First-principles data

CaMg4Ag5 (P4/mmm) / r2SCAN / electrons per atom (filled shells, Ag 4d): 9.9 / band centre from the Fermi level (filled shells, Ag 4d): -5.27 eV